fluorinated monoclinic HfO₂(1̄11) with 18.3 × 10¹⁴ F atoms/cm², recoil ejection of O from the surface, primary knock-on atom O, 1.84 Å deeper than the outermost atom, 3 O–Hf bonds to the slab, directed along the normal toward vacuum, 1.31 nm² cell, 0 K by r²SCAN -> mean length of its O-Hf bonds to the surface (before the kick) 2.04 Å, Bader charge of the kicked O (before the kick) -1.24 e, mean Bader charge of the Hf bonded to it (before the kick) 2.72 e